Ag2ClBr [Fmm2], (100) surface, 16.8 Å film / DFT (PBEsol) / calculated minimum vertical band gap 1.377 eV